Simulation summary

LAK on r2SCAN geometries gives an O atom (bonded to 4 In; 3.93 Å from the defect) at interstitial H (charge -1; as H on metal; nearest metals In at 1.7 Å, In at 2.0 Å, In at 3.0 Å, In at 3.3 Å and In at 3.4 Å) in amorphous In-Ga-O with In:Ga = 3:1 (remark: such values missed their lab check; a learned potential made the glass; usually not the lowest form at this charge) a nuclear quadrupole coupling constant C_Q of ¹⁷O of -2.91 MHz. LAK on r2SCAN geometries gives an O atom (bonded to 2 In and 1 Ga; 3.78 Å from the defect) at an O vacancy (charge 0; the missing O was bonded to 2 In and 2 Ga; nearest metals In at 1.8 Å, Ga at 1.8 Å, In at 2.1 Å, Ga at 2.3 Å and Ga at 3.7 Å) in amorphous In-Ga oxide (In:Ga = 2:1) (remark: such values missed their lab check; a learned potential made the glass) a nuclear quadrupole coupling constant C_Q of ¹⁷O of 3.72 MHz. HSE06 on r2SCAN geometries predicts that an O atom (bonded to 3 Ga at 1.89 to 2.03 Å) in amorphous In-Ga-O with In:Ga = 1:5 (defect-free, quenched sample 4) (remark: such values missed their lab check; a learned potential made the glass) has a nuclear quadrupole coupling constant C_Q of ¹⁷O of 5.88 MHz. LAK on r2SCAN geometries gives an O atom (bonded to 2 Ga and 2 Zn; 2.87 Å from the defect) at interstitial H (charge +1; as a hydroxyl; nearest metals Ga at 2.3 Å, Zn at 2.4 Å, Zn at 2.4 Å, Ga at 2.7 Å and Ga at 3.0 Å) in amorphous In-Ga-Zn oxide (In:Ga:Zn = 1:4:1) (remark: such values missed their lab check; a learned potential made the glass) a nuclear quadrupole coupling constant C_Q of ¹⁷O of 4.10 MHz. HSE06 on r2SCAN geometries gives an O atom (bonded to 1 In, 2 Ga and 1 Zn; 3.80 Å from the defect) at interstitial H (charge -1; as a hydroxyl; nearest metals Zn at 2.3 Å, Zn at 2.4 Å, In at 2.6 Å, Ga at 2.6 Å and Ga at 2.7 Å) in non-crystalline In–Ga–Zn oxide with [In]:[Ga]:[Zn] = 2:3:1 (remark: such values missed their lab check; a learned potential made the glass; metals trap two of the electrons, and in HSE06 such forms are almost never as stable as charge +1; includes a lasting rearrangement of the glass) a nuclear quadrupole coupling constant C_Q of ¹⁷O of -1.95 MHz. LAK on r2SCAN geometries gives an O atom (bonded to 2 In, 1 Ga and 1 Zn; 3.88 Å from the defect) at an O vacancy with one H 2.2 Å away (charge -1; as H on metal; the missing O was bonded to 2 Ga and 1 Zn; the metals nearest to the vacant site are Ga at 1.6 Å, Zn at 1.7 Å, Ga at 2.7 Å, Zn at 3.1 Å and Zn at 3.2 Å) in amorphous In-Ga-Zn oxide (In:Ga:Zn = 1:1:2) (remark: such values missed their lab check; a learned potential made the glass; metals trap two of the electrons, and in HSE06 such forms are almost never as stable as charge +1; includes a lasting rearrangement of the glass) a nuclear quadrupole coupling constant C_Q of ¹⁷O of 2.90 MHz. r2SCAN gives an O atom (bonded to 2 Ga and 1 Zn; 3.84 Å from the defect) at an O vacancy (charge 0; the missing O was bonded to 1 Ga and 2 Zn; nearest metals Ga at 1.5 Å, Zn at 1.5 Å, Zn at 1.9 Å, Ga at 3.0 Å and Zn at 3.3 Å) in amorphous Ga-Zn oxide (Ga:Zn = 1:2) (remark: such values missed their lab check; a learned potential made the glass) a nuclear quadrupole coupling constant C_Q of ¹⁷O of 4.52 MHz and an electric field gradient asymmetry parameter of 0.53. r2SCAN gives an O atom (bonded to 2 Ga; 3.73 Å from the defect) at interstitial H (charge -1; as a hydroxyl; nearest metals Ga at 2.4 Å, Ga at 2.5 Å, Ga at 2.8 Å, Ga at 3.0 Å and Ga at 3.2 Å) in amorphous Ga-Zn-O with Ga:Zn = 5:1 (remark: such values missed their lab check; a learned potential made the glass; metals trap two of the electrons; includes a lasting rearrangement of the glass) a nuclear quadrupole coupling constant C_Q of ¹⁷O of 4.52 MHz and an electric field gradient asymmetry parameter of 0.88. HSE06 on r2SCAN geometries gives an O atom (of a hydroxyl; neighbours Ga at 1.89 Å (which has 4 O), Zn at 2.15 Å (4 O), Zn at 2.15 Å (5 O); H at 0.977 Å; 0.98 Å from the defect) at interstitial H (charge +1; as a hydroxyl; nearest metals Ga at 2.3 Å, Zn at 2.6 Å, Zn at 2.6 Å, Ga at 3.1 Å and Zn at 3.1 Å) in amorphous Ga-Zn oxide (Ga:Zn = 2:1) (remark: such values missed their lab check; a learned potential made the glass) a nuclear quadrupole coupling constant C_Q of ¹⁷O of -6.18 MHz and an electric field gradient asymmetry parameter of 0.86. HSE06 on r2SCAN geometries gives an O atom (bonded to 3 Ga; 1.75 Å from the defect) at interstitial H (charge +1; as a hydroxyl; nearest metals Ga at 2.4 Å, In at 2.6 Å, Ga at 2.7 Å, Ga at 3.1 Å and Ga at 3.2 Å) in amorphous In-Ga-Zn oxide (In:Ga:Zn = 3:2:1) (remark: such values missed their lab check; a learned potential made the glass; includes a lasting rearrangement of the glass) a nuclear quadrupole coupling constant C_Q of ¹⁷O of 4.18 MHz. HSE06 on r2SCAN geometries predicts that an O atom (bonded to 2 Ga and 2 Zn; 3.34 Å from the defect) at an O vacancy (charge 0; the missing O was bonded to 2 Ga and 1 Zn; nearest metals Zn at 1.5 Å, Ga at 1.6 Å, Ga at 2.5 Å, Zn at 3.0 Å and Ga at 3.3 Å) in amorphous Ga-Zn-O with Ga:Zn = 1:1 (remark: such values missed their lab check; a learned potential made the glass; the sign means little, as η is near 1) has a nuclear quadrupole coupling constant C_Q of ¹⁷O of 2.67 MHz. r2SCAN predicts that an O atom (bonded to 3 Ga; 3.33 Å from the defect) at interstitial H (charge -1; as a hydroxyl; nearest metals Ga at 2.4 Å, Ga at 2.6 Å, Ga at 3.0 Å, Ga at 3.4 Å and Ga at 3.4 Å) in non-crystalline Ga2O3 (remark: such values missed their lab check; a learned potential made the glass; metals trap two of the electrons; includes a lasting rearrangement of the glass) has a nuclear quadrupole coupling constant C_Q of ¹⁷O of 4.07 MHz and an electric field gradient asymmetry parameter of 0.64. HSE06 on r2SCAN geometries predicts that an O atom (bonded to 3 In and 1 Ga; 3.95 Å from the defect) at an O vacancy holding one H (charge +1; as H on metal; the missing O was bonded to 2 In and 2 Ga; nearest metals Ga at 2.1 Å, In at 2.2 Å, Ga at 2.4 Å, In at 2.9 Å and In at 3.4 Å) in amorphous In-Ga-O with In:Ga = 1:1 (remark: such values missed their lab check; a learned potential made the glass; the structure isn't a minimum in HSE06) has a nuclear quadrupole coupling constant C_Q of ¹⁷O of -2.29 MHz. r2SCAN gives an O atom (bonded to 4 In at 2.11 to 2.46 Å) in amorphous In-Zn-O with In:Zn = 5:1 (defect-free, quenched sample 3) (remark: such values missed their lab check; a learned potential made the glass) a nuclear quadrupole coupling constant C_Q of ¹⁷O of 3.43 MHz and an electric field gradient asymmetry parameter of 0.23. LAK on r2SCAN geometries gives an O atom (bonded to 1 In, 2 Ga and 1 Zn; 2.49 Å from the defect) at an O vacancy holding one H (charge -1; as H on metal; the missing O was bonded to 1 In, 1 Ga and 2 Zn; nearest metals Zn at 1.3 Å, Ga at 1.9 Å, Zn at 1.9 Å, In at 2.6 Å and Ga at 3.2 Å) in amorphous InGaZnO4 (cooled at 3 K/ps) (remark: such values missed their lab check; a learned potential made the glass; it may ionize in a larger cell; metals trap two of the electrons, and in HSE06 such forms are almost never as stable as charge +1) a nuclear quadrupole coupling constant C_Q of ¹⁷O of 3.82 MHz. LAK on r2SCAN geometries gives an O atom (bonded to 2 In and 2 Zn; 3.42 Å from the defect) at an O vacancy holding two H (charge +2; as one H on metal and a hydroxyl; the missing O was bonded to 1 In and 2 Zn; nearest metals Zn at 1.7 Å, In at 2.1 Å, Zn at 2.5 Å, In at 3.4 Å and In at 3.5 Å) in amorphous In-Zn-O with In:Zn = 2:1 (remark: such values missed their lab check; a learned potential made the glass; the sign means little, as η is near 1) a nuclear quadrupole coupling constant C_Q of ¹⁷O of 3.16 MHz.